Simulation summary

Q: What does harmonic transition-state theory on rev-vdW-DF2 give for the surface reaction Si3H8(ads) → SiH3SiHSiH3(ads) + H(ads) on Co/Si-terminated CoSi(100) initially covered with CO at 3.4 per nm² (in-plane cell area 1.17 nm²) (remark: this method missed its lab check on clean surfaces' barriers; the barrier may be too low, as DFT didn't follow the whole path)?
A: The log10 of the reaction probability per collision from the gas (300 °C, if the layer doesn't block it) is 0.0.

Q: What does harmonic transition-state theory on r²SCAN+rVV10//rev-vdW-DF2 give for the reaction N2H4* → NH2NH* + H* on Ir(211) precovered with 12.8 F per nm² (1.09 nm² cell) (remark: the same calculation in rev-vdW-DF2 missed its lab check on clean surfaces' barriers; any barrier to entering the layer is left out)?
A: The log10 of the reaction probability per collision from the gas (300 °C, if the layer doesn't block it) is 0.0.

Task: estimate the harmonic transition-state theory on optB88-vdW//rev-vdW-DF2 result for the reaction Rh(EtCp)(cod)* → Rh(cyclo[C(CHCH3)CHCHCHCH])(cod)* + H* on Rh(111) precovered with 10.2 H per nm² (1.57 nm² cell, cod: 1,5-cyclooctadiene) (remark: the same calculation in rev-vdW-DF2 missed its lab check on clean surfaces' barriers; any barrier to entering the layer is left out; may be too fast, as any rise to the separated fragments isn't counted).
Answer: log10 of the reaction probability per collision from the gas (300 °C, if the layer doesn't block it) 0.0

Task: estimate the harmonic transition-state theory on r²SCAN+rVV10//rev-vdW-DF2 result for SiHCl3* → SiHCl2* + Cl* on F-precovered, Si-terminated NbSi2(10-12) (11.7 F/nm²) (in-plane cell area 1.53 nm²) (remark: the same calculation in rev-vdW-DF2 missed its lab check on clean surfaces' barriers; the layer has a lower arrangement that the search missed; the barrier may be too high, as the path starts above the reactants' lowest state; the surface itself rearranges; counts from the reactant's rearranged layer; the top may be too high, as its layer is in a higher form than the reactant's; may include a further rebuilding of the surface).
Answer: log10 of the reaction probability per collision from the gas (300 °C, if the layer doesn't block it) -15.8

Q: What does harmonic transition-state theory on optB88-vdW//rev-vdW-DF2 give for HCOOH(ads) → COOH(ads) + H(ads) on Mo(110) at a CO precoverage of 7.1 nm⁻² (in-plane cell area 1.12 nm²) (remark: the same calculation in rev-vdW-DF2 missed its lab check on clean surfaces' barriers; the barrier may be too high, as the path starts above the reactants' lowest state; any barrier to entering the layer is left out)?
A: The log10 of the reaction probability per collision from the gas (300 °C, if the layer doesn't block it) is 0.0.

Task: estimate the harmonic transition-state theory on optB88-vdW//rev-vdW-DF2 result for the reaction Cu(Me-amd)* → Cu(CH3NC(CH3)NCH2)* + H* on Al-terminated θ-CuAl2(001) precovered with 2.2 Me-amd per nm² (1.83 nm² cell, Me-amd: N,N'-dimethylacetamidinate) (remark: the same calculation in rev-vdW-DF2 missed its lab check on clean surfaces' barriers; the layer has a lower arrangement that the search missed; the surface itself rearranges; the layer rearranges into a higher form than its reference, and a lower one may exist; any barrier to entering the layer is left out; may be too fast, as any rise to the separated fragments isn't counted).
Answer: log10 of the reaction probability per collision from the gas (300 °C, if the layer doesn't block it) 0.0

Q: What does harmonic transition-state theory on r²SCAN+rVV10//rev-vdW-DF2 give for O2(ads) → 2 O(ads) on Ru(0001) covered with 5.9 CH3 nm⁻² (in-plane cell area 1.02 nm²) (remark: the same calculation in rev-vdW-DF2 missed its lab check on clean surfaces' barriers; any barrier to entering the layer is left out)?
A: The log10 of the reaction probability per collision from the gas (300 °C, if the layer doesn't block it) is 0.0.

Q: What does harmonic transition-state theory on rev-vdW-DF2 give for Si2Cl6* → 2 SiCl3* on Si-terminated CoSi2(111) with 8.1 nm⁻² of preadsorbed Cl (in-plane cell area 1.12 nm²) (remark: this method missed its lab check on clean surfaces' barriers; the barrier may be too high, as the path starts above the reactants' lowest state; the layer rearranges into a higher form than its reference, and a lower one may exist; only an estimate, as no saddle converged; may be too fast, as any rise to the separated fragments isn't counted; further bonds break past the saddle)?
A: The log10 of the reaction probability per collision from the gas (300 °C, if the layer doesn't block it) is -52.4.

Task: estimate the harmonic transition-state theory on r²SCAN+rVV10//rev-vdW-DF2 result for the elementary step SiH2I2* → SiH2I* + I* on RuSi(110) (CsCl structure, Ru/Si termination) precovered with 12.3 F nm⁻² (in-plane cell area 0.97 nm²) (remark: the same calculation in rev-vdW-DF2 missed its lab check on clean surfaces' barriers; the layer has a lower arrangement that the search missed; the surface itself rearranges; counts from the reactant's rearranged layer; the top may be too high, as its layer is in a higher form than the reactant's; may include a further rebuilding of the surface; only an estimate, as no saddle converged; further bonds break past the saddle).
Answer: log10 of the reaction probability per collision from the gas (300 °C, if the layer doesn't block it) -12.1

Task: estimate the harmonic transition-state theory on optB88-vdW//rev-vdW-DF2 result for the reaction AlH3(N(CH3)3)* → AlH3* + N(CH3)3* on Al/Ir-terminated IrAl(110) precovered with 15.6 Ir per nm² (in-plane cell area 1.02 nm²) (remark: the same calculation in rev-vdW-DF2 missed its lab check on clean surfaces' barriers; no saddle, and the path may rise further; may be too fast, as any rise to the separated fragments isn't counted).
Answer: log10 of the reaction probability per collision from the gas (300 °C) 0.0

Task: estimate the harmonic transition-state theory on rev-vdW-DF2 result for the reaction CH4* → CH3* + H* on Si-terminated MnP-type RhSi(011) (axes b < a < c) precovered with 8.8 CH3 per nm² (in-plane cell area 1.58 nm²) (remark: this method missed its lab check on clean surfaces' barriers; the layer has a lower arrangement that the search missed; the barrier may be too high, as the path starts above the reactants' lowest state; counts from the reactant's rearranged layer; the top may be too high, as its layer is in a higher form than the reactant's; the search may have missed a lower arrangement of the layer; the barrier may be too low, as DFT didn't follow the whole path).
Answer: log10 of the reaction probability per collision from the gas (300 °C, if the layer doesn't block it) -18.0

Q: What does harmonic transition-state theory on RPBE//rev-vdW-DF2 give for the surface reaction SiH3Cl* → SiH2Cl* + H* on the (111) face of NiSi with mixed Ni–Si termination and 1.9 preadsorbed OCH(CH3)CH2N(CH3)2 per nm² (1.54 nm² cell, dmap: 1-dimethylamino-2-propoxide) (remark: the layer has a lower arrangement that the search missed)?
A: The log10 of the reaction probability per collision from the gas (300 °C, if the layer doesn't block it) is -8.8.

Q: What does harmonic transition-state theory on optB88-vdW//rev-vdW-DF2 give for the reaction SiH3CH3* → CH3* + SiH3* on Ni-terminated δ-Ni2Si(100) (axes b < a < c) precovered with 2.9 CH2CHCH2 per nm² (in-plane cell area 1.05 nm²) (remark: the same calculation in rev-vdW-DF2 missed its lab check on clean surfaces' barriers; the barrier may be too high, as the path starts above the reactants' lowest state; the layer rearranges into a higher form than its reference, and a lower one may exist; an earlier saddle may be higher)?
A: The log10 of the reaction probability per collision from the gas (300 °C, if the layer doesn't block it) is -5.1.

Task: estimate the harmonic transition-state theory on optB88-vdW//rev-vdW-DF2 result for SiH4(ads) → SiH3(ads) + H(ads) on tetragonal WSi2(112) (Si termination, Si precoverage 14.5 nm⁻²) (in-plane cell area 1.24 nm²) (remark: the same calculation in rev-vdW-DF2 missed its lab check on clean surfaces' barriers; the surface itself rearranges; the layer rearranges into a lower form than its reference; the search may have missed a lower arrangement of the layer).
Answer: log10 of the reaction probability per collision from the gas (300 °C) -1.7

Q: What does harmonic transition-state theory on optB88-vdW//rev-vdW-DF2 give for the reaction Mo((CH3)3CN)2(N(CH3)2)2* → Mo((CH3)3CN)2(N(CH3)2)* + N(CH3)2* on Si-terminated tetragonal MoSi2(112) precovered with 19.4 Mo per nm² (in-plane cell area 1.65 nm²) (remark: the same calculation in rev-vdW-DF2 missed its lab check on clean surfaces' barriers; no saddle, as the path falls straight to the products; may be too fast, as any rise to the separated fragments isn't counted)?
A: The log10 of the reaction probability per collision from the gas (300 °C) is 0.0.

Task: estimate the harmonic transition-state theory on r²SCAN+rVV10//rev-vdW-DF2 result for AlCl3* decomposition to AlCl2* + Cl* over Al/Co-terminated CoAl(110) with 17.6 atoms/nm² of predeposited cobalt (in-plane cell area 0.91 nm²) (remark: the same calculation in rev-vdW-DF2 missed its lab check on clean surfaces' barriers; the energy of spin polarization is rev-vdW-DF2's; no saddle was found on the path; the slab's lower magnetic state isn't used; may be too fast, as any rise to the separated fragments isn't counted; further bonds break past the saddle).
Answer: log10 of the reaction probability per collision from the gas (300 °C) 0.0

Task: estimate the harmonic transition-state theory on rev-vdW-DF2 result for the reaction Al(N(CH3)2)3* → Al(N(CH3)2)2* + N(CH3)2* on Al-terminated RuAl(100) precovered with 2.5 (Cp) per nm² (in-plane cell area 1.61 nm²) (remark: this method missed its lab check on clean surfaces' barriers; any barrier to entering the layer is left out; may be too fast, as any rise to the separated fragments isn't counted).
Answer: log10 of the reaction probability per collision from the gas (300 °C, if the layer doesn't block it) -6.6

Task: estimate the harmonic transition-state theory on rev-vdW-DF2 result for the reaction Al(Me-amd)(CH3)2* → Al(Me-amd)(CH3)* + CH3* on Cu(111) (Me-amd: N,N'-dimethylacetamidinate) (remark: this method missed its lab check on barriers).
Answer: log10 of the reaction probability per collision from the gas (300 °C) -2.2

Q: What does harmonic transition-state theory on RPBE//rev-vdW-DF2 give for the reaction Ti(CH3)Cl3* → Ti(CH2)Cl3* + H* on Al-terminated γ-TiAl(110) precovered with 3.7 CH3CH(CH2)CH3 per nm² (1.37 nm² cell) (remark: the barrier may be too high, as the path starts above the reactants' lowest state; the surface itself rearranges; the layer rearranges into a higher form than its reference, and a lower one may exist; may include a further rebuilding of the surface; any barrier to entering the layer is left out; may be too fast, as any rise to the separated fragments isn't counted)?
A: The log10 of the reaction probability per collision from the gas (300 °C, if the layer doesn't block it) is -28.1.

Task: estimate the harmonic transition-state theory on RPBE//rev-vdW-DF2 result for Si3H8* → SiH3SiH2* + SiH3* on Si/NiSi2(111) (Si-terminated substrate, 15.6 added Si/nm²) (in-plane cell area 1.15 nm²).
Answer: log10 of the reaction probability per collision from the gas (300 °C) -18.6

Q: What does harmonic transition-state theory on r²SCAN+rVV10//rev-vdW-DF2 give for AlH(CH3)2* ⟶ AlH(CH3)* + CH3* on Al/Ni-terminated NiAl(110) with a Cp areal density of 3.7 per nm² (in-plane cell area 1.64 nm²) (remark: the same calculation in rev-vdW-DF2 missed its lab check on clean surfaces' barriers; the barrier may be far too high, as the path may not begin at the reactant's lowest pose; any barrier to entering the layer is left out)?
A: The log10 of the reaction probability per collision from the gas (300 °C, if the layer doesn't block it) is 0.0.

Task: estimate the harmonic transition-state theory on RPBE//rev-vdW-DF2 result for the reaction SiH2I2* → SiH2I* + I* on Si-terminated Mo3Si(110) precovered with 3.0 CO per nm² (1.35 nm² cell).
Answer: log10 of the reaction probability per collision from the gas (300 °C, if the layer doesn't block it) -0.3

Task: estimate the harmonic transition-state theory on r²SCAN+rVV10//rev-vdW-DF2 result for the reaction Sc(N(CH3)2)3* → Sc(CH3NCH2)(N(CH3)2)2* + H* on Al/Sc-terminated Al3Sc(111) precovered with 3.4 N(CH3)2 per nm² (2.03 nm² cell) (remark: the same calculation in rev-vdW-DF2 missed its lab check on clean surfaces' barriers; the surface itself rearranges; the layer rearranges into a higher form than its reference, and a lower one may exist; may be too fast, as any rise to the separated fragments isn't counted).
Answer: log10 of the reaction probability per collision from the gas (300 °C, if the layer doesn't block it) -2.4